First-principles data

## alpha-cristobalite SiO₂ (101) surface, single silanol coverage 4.9 /nm², reaction O-HfI3* + NH3 → O-HfI2(NH2)* + HI (co-reactant's ligand exchange; following O-H* + HfI4 → O-HfI3* + HI; the grafted Hf is bonded to one O and one OH of the surface), slab model with a 1.63 nm² lateral cell
r2SCAN+rVV10 results
QTAIM (Bader) charge of the reacting O atom at the transition state: -1.48 e
QTAIM (Bader) charge of the reacting Hf atom at the transition state: 2.44 e
QTAIM (Bader) charge of the reacting I atom at the transition state: -0.21 e
QTAIM (Bader) charge of the reacting N atom at the transition state: -1.31 e